First-principles data

SG4 gives tetragonal AsCd4CsP2 (P4/mmm) a calculated band gap of 0.42 eV.
r2SCAN gives tetragonal BCCuY (P4/nmm) a phonon-limited resistivity at 300 K of 27.9 μΩ cm.
evGW@r2SCAN gives Ag2ZnSnS4 (I-42m) (+0.5% biaxial strain in the (001) plane) a calculated smallest direct gap of 1.400 eV.
MACE-MPA-0 (machine-learned potential) gives Cs2CaCl2I2 (I4/mmm) a formation energy of -2.07 eV/atom.